When Fe7Cr6Hf13 (R-3m) is calculated with GGA-PBE, the max. atomic spin moment ms is 1.560 μB.
When SnSi7 (R3) is calculated with PET-MAD-S 1.6 (machine-learned potential), the volume per atom is 19.8 A^3/atom.
We ran RPBE on WZrGe2Si2 (C2) (remark: doubtful: it includes the strain energy of another functional's geometry) and found that its formation energy per atom is -0.21 eV/atom.
We ran rVV10 on TiZr3HfN5 (Cm) (ε_[001] = +2.4%, uniaxial) and found that its mean density of states in a window of roughly ±0.2 eV centred on EF is 0.371 states/eV per atom.
When TiHf2N3 (P-3m1) ((0001) biaxial strain, ε∥ = +4.5%, ε⊥ = 0) is calculated with PET-OMAD-S (machine-learned potential), the E_strained − E_unstrained is 68.39 meV atom⁻¹ and the avg. in-plane stress (+ = tension) is 21.12 GPa.
When Ti2HfPb3O9 (Cmmm) is calculated with MACE-MPA-0+D3(BJ) (machine-learned potential), the lowest optical phonon frequency at Γ (imaginary shown as negative) is -168.1 cm⁻¹.
When PbLi2GeS4 (I-4) (-3% equibiaxial strain in (001)) is calculated with HSE06 hybrid DFT, the calculated E_gap is 1.96 eV. In experiments on unstrained PbLi2GeS4 (tetragonal, I-42m), the band gap is 2.41 eV.
We ran GGA-PBEsol on W and found that its mean density of states in a window of roughly ±0.2 eV centred on EF is 0.460 states/eV per atom, its average vF is 8.081 10⁵ m/s, its Hill-averaged shear modulus GH is 158.6 GPa, its Hill-averaged Young's modulus is 409.6 GPa, its elastic constant C11 is 552.1 GPa and its elastic constant C12 is 214.1 GPa. Experimentally, it has a shear modulus of 150 GPa, a Young's modulus of 411 GPa (fiber), a C11 of 501 GPa (bcc, single crystal, 298 K) and a C12 of 198 GPa (bcc, single crystal, 298 K).
When CuKH2O2 (Amm2) (under 6 GPa) is calculated with GGA-PBE, the volume per atom is 10.7 A^3/atom.
When Ga5P3As2 (R3m) (+1.2% equibiaxial strain in (0001)) is calculated with PET-MAD-S 1.6+D3(BJ) (machine-learned potential), the E_strained − E_unstrained is 3.095 meV atom⁻¹ and the avg. in-plane stress (+ = tension) is 1.960 GPa.
We ran r2SCAN+D3(BJ) on Pb2SnSr (P4/mmm) (remark: doubtful) and found that its mean density of states in a window of roughly ±0.2 eV centred on EF is 0.391 states/eV per atom and its average vF is 4.931 10⁵ m/s.
When CuAu-ordered InGaSb2 (P-4m2) is calculated with GGA-PBEsol, the volume per atom is 31.5 A^3/atom.